* Y₂ZnSi (No. 12): LDA computed E_gap 0.00 eV
* Hf₂TiVO₈ (No. 47), v_O⁰ center (next to 1 Hf and 2 Ti), supercell size: 36 atoms: HSE12s computed HOMO-LUMO energy gap ΔE_HL 0.730 eV, cell spin magnetic moment 5 Bohr magnetons, largest on-site spin moment 1.645 Bohr magnetons
* A15 Nb₃Si (No. 223), Cd_Nb center, site fraction 1/24: r²SCAN electronic density of states near the Fermi level (within about 0.4 eV) 0.810 states/eV per atom
* In₂Ga₅P₃Sb₄ (No. 8), Te_P center (next to 4 In), site fraction 1/9: r2SCAN+D4 (remark: doubtful) substitution energy 0.63 eV
* LaSnO (No. 129), (100)-oriented surface, t_film = 10.1 Å: r²SCAN surface energy 0.74 J/m^2
* Y₂CoAl (No. 123): PET-OMat-S (machine-learned potential) lowest Γ-point phonon frequency excluding acoustic modes (imaginary reported as negative) 102.5 cm⁻¹
* Ca₃Mg₄Y₂, (0001) film, around 10 Å in thickness, indices relative to the ordered structure's axes: PBEsol lattice parameter a 5.477 Å, mean nearest-neighbour distance 3.255 Å, height difference Δz between the highest and lowest atoms 8.787 Å
* SrTeO₃ (No. 14), Se_Te center, site fraction 1/8: DD-r2SCANH computed maximum bandgap in the neighbourhood of the Fermi energy 6.505 eV, computed HOMO-LUMO energy gap ΔE_HL 6.505 eV
* Co₂PtNi₃ (No. 166): EAM (force field) lowest Γ-point phonon frequency excluding acoustic modes (imaginary reported as negative) 78.87 cm⁻¹
* TaMoN (No. 129), Pb_Ta center, site fraction 1/8: HISS electronic density of states near the Fermi level (within about 0.4 eV) 0.235 states/eV per atom
* Ga₂Al₅SiP₂Sb₆ (No. 1), far configuration: LDA (remark: doubtful: it includes the strain energy of another functional's geometry) pair interaction energy E_int (negative values indicate attraction) -0.086 eV
* L12 NbIr₃, W_Nb center, site fraction 1/8: PBEsol electronic density of states near the Fermi level (within about 0.4 eV) 0.406 states/eV per atom
* K₂CdO₂ (No. 60), (010)-oriented surface, t_film = 6.1 Å: r²SCAN (remark: doubtful: the cells may differ in a second way, such as a distortion that only some of them made, so their differences needn't come from the stated change) electron affinity χ 1.59 eV
* Ba₄SiCl₄ (No. 12), Cs_Ba center (next to 4 Cl and 2 Si), site fraction 1/12: HSE06 (remark: doubtful: it includes the strain energy of another functional's geometry) substitution energy 1.42 eV
* PdAg₂GaF₆ (No. 2): HSE06 (remark: doubtful: the average over energy may be far from the value at the Fermi level itself, and can even change the other way) electronic density of states near the Fermi level (within about 0.4 eV) 0.247 states/eV per atom
* ordered Li₂MgSnSe₀.₅S₃.₅ (No. 1): r²SCAN hole eff. mass (directional harmonic avg.) 0.914 mₑ, enthalpy of mixing ΔH_mix from the Pc end members Li₂MgSnS₄ and Li₂MgSnSe₄ 0.643 meV atom⁻¹
* CoPtCuAl₅ (No. 99), (110)-oriented surface, t_film = 6.0 Å: HSE12s net magnetization 0.19 μ_B/atom
* CdZn₂Se₃, V_Cd⁰ center in a sheet, supercell size: 36 atoms: PBEsol computed maximum bandgap in the neighbourhood of the Fermi energy 2.089 eV, computed HOMO-LUMO energy gap ΔE_HL 0.000 eV
* Nb₁₂Al₁₃Co (No. 1), intermediate pair: r2SCAN+SOC electronic density of states near the Fermi level (within about 0.4 eV) 0.530 states/eV per atom
* Ga₁₃Si₂Al₅B₅As₂₅ (No. 1), far configuration: r²SCAN (remark: doubtful: it includes the strain energy of another functional's geometry) pair interaction energy E_int (negative values indicate attraction) 0.246 eV
* ordered CuI₂Br₀.₅Cl₀.₅ (No. 6): PBEsol heat of formation -0.37 eV per atom
* NaHCl₂ (No. 12): AFQMC cohesive energy 2.838 eV per atom
* tetragonal FeSi₂, vanadium atom occupying a silicon lattice site, site fraction 1/16: HSE06 (remark: doubtful: the run may have ended in a false, metastable or unconverged electronic or spin state) electronic density of states near the Fermi level (within about 0.4 eV) 0.224 states/eV per atom
* V₃Cu₂ (No. 139), Zn_Cu center, site fraction 1/10: BEEF-vdW substitution energy -0.11 eV
* TaNb₆C₂N₅ (No. 187): mBEEF electronic density of states near the Fermi level (within about 0.4 eV) 0.369 states/eV per atom
* La₂MnIr₃Si₄ (No. 21), As_Si center (site 3 of 3), site fraction 1/12: HSE06 electronic density of states near the Fermi level (within about 0.4 eV) 0.443 states/eV per atom, spin polarization near the Fermi level 0.42 %, cell spin magnetic moment 12.07 Bohr magnetons, largest on-site spin moment 4.117 Bohr magnetons
* ErNi₄Cd (No. 216), Pd_Ni center, site fraction 1/16: mBEEF (remark: doubtful: it includes the strain energy of another functional's geometry) substitution energy -0.49 eV
* MgIn3Sn2 (Cmmm), (010) surface, 21.4 Å film: HSE06 (remark: doubtful) electronic density of states near the Fermi level (within about 0.2 eV) 0.366 states/eV per atom
* L12 TaCo₃ (No. 221): HISS electronic density of states near the Fermi level (within about 0.4 eV) 0.340 states/eV per atom
* YCoIr₄ (No. 65): MACE-MPA-0 (machine-learned potential) K_0 214 GPa
* MgZrPd₂ (No. 123): mBEEF (remark: doubtful: it includes the strain energy of another functional's geometry) heat of formation -0.79 eV per atom
* LiRuBi₂O₆ (No. 14): HSE06 (remark: not the ground state) computed maximum bandgap in the neighbourhood of the Fermi energy 1.106 eV, computed HOMO-LUMO energy gap ΔE_HL 1.106 eV, largest on-site spin moment 2.066 Bohr magnetons